B substituting for Ge (site 2 of 3) in SnGe3Te4 [Pm] (1 in 12) was studied in rVV10 (remark: doubtful: the moment doesn't fit the electron count, so bands are partly filled on this k-mesh), where its total magnetization of the cell equals 0.535 μ_B and its maximum local spin moment equals 0.171 μ_B.

Within OFR2, Mo substituting for Nb in CaNb2Ru3 [P4/mmm] (1 in 8) is found to have a density of states within about 0.4 eV of the Fermi energy of 0.843 states/eV per atom.

A Re_Mg center in orthorhombic magnesium silicon nitride (doped with 12.5% rhenium) was studied in DFT (LDA), where its total magnetization of the cell equals 1 μ_B.

The (10-10) facet of Sn6PdBa2 [P-3m1] (5.9 Å thick film) was studied in HSE12s, where its density of states within about 0.2 eV of the Fermi energy equals 0.323 states/eV per atom.

Within DFT-PBEsol, the (010) facet of BiAg5Te6 [C2/m] (6.2 Å thick film) is found to have a work function φ of 4.78 eV.

Within DFT-HSE06, NpAsS [P4/nmm] is found to have a density of states within about 0.4 eV of the Fermi energy of 0.256 states/eV per atom, a spin polarisation near the Fermi level of 54.49 % and a maximum local spin moment of 3.519 μ_B.

The (110) surface of Nb8Ni [I4/mmm] (20.3 Å film) was studied in r2SCAN+rVV10, where its density of states within about 0.2 eV of the Fermi energy equals 1.048 states/eV per atom.

Y substituting for Zr in Zr2MoFe3 [R-3m] (1 in 12) was studied in r2SCAN+rVV10 (remark: doubtful: it includes the strain energy of another functional's geometry), where its substitution energy E_sub equals 0.80 eV.

As substituting for P in BSi2P [I-42d] (1 in 16) was studied in r2SCAN+D3(BJ)-ATM, where its substitution energy E_sub equals 0.51 eV.

A Ga_In center in InPd2Th2 [P4/mbm] (1 in every 6 substituted) was studied in DFT-HSE06, where its substitution energy E_sub equals 0.19 eV.

In the lab, MgMoO4 (monoclinic, C2/m) shows a formation enthalpy of -1400.4 kJ/mol (298 K). wolframite-type magnesium molybdate [P2/c] was studied in DFT (LDA) (remark: doubtful: it includes the strain energy of another functional's geometry), where its E_form equals -2.49 eV/atom.

Within r2SCAN-L, a Nb_Co center in CsCl-type cobalt monosilicide [Pm-3m] (doped with 25% niobium) (remark: doubtful) is found to have a total magnetization of the cell of 0.905 μ_B and a maximum local spin moment of 0.422 μ_B.

Within DFT-PBEsol, ZnMg7SeTe7 [Pmm2] is found to have an ε_∞ (isotropic average) of 5.909 and a directionally averaged long-wavelength refractive index of 2.431.

Within DFT-r2SCAN, the (100) facet of Cd2SeTe [P4/nmm] (6.3 Å thick film) is found to have a work function φ of 4.91 eV.

Within MACE-MPA-0 (machine-learned potential), AuCo2Zr2 [P4/mbm] is found to have a cell volume per atom of 16.4 A^3/atom.

A neutral Se vacancy (site 2 of 3) in a sheet of In2Ga2Se3Te (32-atom cell) was studied in DFT-r2SCAN, where its computed largest eigenvalue gap in the neighborhood of the Fermi level equals 1.226 eV and its computed gap between the highest occupied and lowest unoccupied levels equals 1.226 eV.